DFT results

Formula	Case	Method	Remark	Shift in adsorption energy vs. the clean surface (positive if weaker) [eV]
Ir(CH2CHCH2)(CO)3 adsorbed on Ir(111) precovered with 3.1 CH2CHCH2 per nm²	1.61 nm² cell	RPBE//rev-vdW-DF2	the same calculation in rev-vdW-DF2 missed its lab check on clean surfaces; a bond is so stretched that an adsorbate may be little more than its pieces; a ligand is bound by another atom than usual; an adsorbed state may be short-lived; it may split as it lands	2.12
CH3CH2O on C6H6/Mo(110) at a precoverage of 1.7 C6H6/nm²	A = 1.75 nm²	optB88-vdW//rev-vdW-DF2	the same calculation in rev-vdW-DF2 missed its lab check on clean surfaces; the clean surface's cell may differ in width	0.11
N2O on CH3/Ru(0001) at a precoverage of 5.9 CH3/nm²	A = 1.02 nm²	RPBE//rev-vdW-DF2	the same calculation in rev-vdW-DF2 missed its lab check on clean surfaces; an adsorbed state may be short-lived	-0.01
SiH3CH3 adsorbed on Ni/Si-terminated NiSi(111) precovered with 0.6 iPr-dad per nm²	1.54 nm² cell, iPr-dad: 1,4-diisopropyl-1,4-diazabutadiene	rev-vdW-DF2	this method missed its lab check on clean surfaces; an adsorbed state may be short-lived; the clean surface's cell may differ in width	-0.01
atomic H adsorbed on Co/Si-terminated CoSi(100) precovered with 2.6 acac per nm²	1.56 nm² cell, acac: acetylacetonate	rev-vdW-DF2	this method missed its lab check on clean surfaces; the clean surface's cell may differ in width	0.05
CH3O adsorbed on Rh(111) precovered with 2.5 Me-amd per nm²	1.57 nm² cell, Me-amd: N,N'-dimethylacetamidinate	r²SCAN+rVV10//rev-vdW-DF2	the same calculation in rev-vdW-DF2 missed its lab check on clean surfaces; the slab's lower magnetic state isn't used; the clean surface's cell may differ in width	0.09